Simulation summary

compound; symmetry; case; theory; remark; result; experimental value
AuC2Na; P4/mmm; -; DFT (r2SCAN); -; "unit-cell parameter a 3.728 Å; cell length c 5.201 Å"; -
CsK2O2Rh; I4/mmm; neutral K vacancy defect (Vac_{K}), 30-atom host supercell; DFT (r2SCAN); -; "total magnetic moment per cell 9 μB; largest local magnetic moment (spin contribution) 1.073 μB"; -
Al4Au3SbSr2; P-4m2; Au-site In (In_{Au}) (4-fold site), 1 in every 12 substituted; r2SCAN+SOC; -; DOS near E_F (about ±0.4 eV) 0.376 states/eV per atom; -
N2PSbTi4; P-6m2; P-site C (C_{P}), 1 in every 4 substituted; DFT (PBEsol); -; DOS near E_F (about ±0.4 eV) 0.582 states/eV per atom; -
R-Nb2O5(010) surface; -; 5.7 Å thick film; DFT (r2SCAN); -; ionization energy 6.62 eV; Nb2O5 (phase not stated): ionisation energy 7.79 eV
HfTaTe2Se2; P2/m; -; vdW-DF3-opt2; -; DOS near E_F (about ±0.4 eV) 0.444 states/eV per atom; -
MnPd2Ga; P4/mmm; neutral Pd-on-Ga antisite, 32-atom cell; PBEsol+DMFT; -; "maximum PM-phase persistent d-shell moment 3.956 μB; largest instantaneous d-electron local moment 4.041 μB"; -
BaFeO6Te; P312; neutral O vacancy defect (Vac_{O}), 27-atom host supercell; r2SCANh; -; "theoretical largest energy gap near the Fermi level 1.946 eV; theoretical energy gap between occupied and unoccupied states 1.946 eV; total magnetic moment per cell 14 μB; largest local magnetic moment (spin contribution) 4.094 μB"; -
GeInSbTe4; R3m; 2D slab, 2-layer stack; HSEsol; doubtful; E_vac − E_CBM 5.31 eV; -
Al3As2GaSb2; Pm; -; DFT (r2SCAN); -; mean atomic volume 25.9 Å^3/atom; -
TaCo2Al; Fm-3m; Sn substituting for Co, 1 in 16; DFT (PBEsol); -; "unit-cell parameter a 5.948 Å; average bond length at the dopant site (8 nearest neighbors) 2.718 Å; volumetric strain based on volume per atom 3.062 %"; -
Br6Cs2Mn; -; film, in (111) orientation,, slab thickness of about 12 Å, indexed in the ordered cell, Cs atoms nearest the surface replaced with Rb; hybrid DFT (HSE06); -; ionization energy 6.86 eV; -
SrLaAg2Ge2; P-3m1; neutral Ag vacancy, 24-atom cell; BLYP; -; DOS near E_F (about ±0.4 eV) 0.675 states/eV per atom; -
ThIrBi; F-43m; -; r2SCAN+SOC; -; ΔH_f -0.82 eV atom⁻¹; -
TiPd2In; P63/mmc; (11-20) surface, 8.7 Å film; BEEF-vdW; -; WF 4.31 eV; -
TiAl3-type InPd3; I4/mmm; In-site Ti (Ti_{In}), 1 in every 8 substituted; hybrid DFT (HSE06); -; energy of substitution -0.21 eV; -
As4MoNb2Ta; P1; -; optPBE-vdW; -; ΔH_f -0.48 eV atom⁻¹; -
LaPO4; P6222; Ge substituting for P, 1 in 6; hybrid DFT (HSE06); doubtful: the run may have ended in a false, metastable or unconverged electronic or spin state; "theoretical largest energy gap near the Fermi level 6.274 eV; theoretical energy gap between occupied and unoccupied states 0.000 eV"; undoped LaPO4 (P21/c): band gap 8.7 eV
Cd3MgSSe3(010) surface; Cm; 6.4 Å thick film; HSEsol; -; theoretical smallest direct gap 2.866 eV; -
Ge5Si9Sn2; P1; neutral Sn vacancy defect (Vac_{Sn}) (next to 1 Ge and 3 Si), 32-atom host supercell; vdW-DF-C09; -; theoretical energy gap between occupied and unoccupied states 0.000 eV; -
Y2Ge3N4O3; P-421m; (100) surface, 3.9 Å film; hybrid DFT (HSE06); -; theoretical smallest direct gap 2.989 eV; -
CsKS; P4/nmm; neutral K vacancy, 24-atom cell; DFT (r2SCAN); -; "total magnetic moment per cell 1 μB; largest local magnetic moment (spin contribution) 0.164 μB"; -
Ag2GeO3(100) surface; Cmc2_1; 9.7 Å thick film; MACE-MPA-0 (machine-learned potential); -; specific surface energy 0.19 J/m^2; -
antiperovskite GeOSr3(100) surface; Pnma; 7.1 Å thick film; r2SCAN+D3(BJ)-ATM; -; theoretical bandgap 0.23 eV; -
Si2Ti; P3_212; -; DFT-LDA; -; DOS near E_F (about ±0.4 eV) 0.423 states/eV per atom; -
AgCaS3Y(001) surface; P2_1/m; 8.8 Å thick film; HLE17; -; ionization energy 6.58 eV; -
PSU(100) surface; P4/nmm; 9.3 Å thick film; DFT (PBEsol); -; "DOS near E_F (about ±0.2 eV) 1.788 states/eV per atom; spin polarization P close to the Fermi level 78.40 %; largest local magnetic moment (spin contribution) 1.922 μB"; -
SbZr2(100) surface; I4/mmm; 4.1 Å thick film; DFT (PBEsol); -; DOS near E_F (about ±0.2 eV) 1.262 states/eV per atom; -
Cr12IrRh3; Fm-3; -; vdW-DF3-opt2; doubtful: it includes the strain energy of another functional's geometry; ΔE_mix vs. Pm-3n Cr3Ir and Pm-3n Cr3Rh -0.614 meV per atom; -
CoCrP2(001) surface; P2_1/m; 5.8 Å thick film; hybrid DFT (HSE06); doubtful; WF 5.41 eV; -
Ba2Ge3Mg6; P31m; Ge-site Sn (Sn_{Ge}), 1 in every 9 substituted; DFT (r2SCAN); -; DOS near E_F (about ±0.4 eV) 0.354 states/eV per atom; -
Hg3MgS4; P-43m; Mg-site Cu (Cu_{Mg}), 1 in every 4 substituted; DFT (r2SCAN); -; "theoretical largest energy gap near the Fermi level 0.431 eV; theoretical energy gap between occupied and unoccupied states 0.000 eV"; -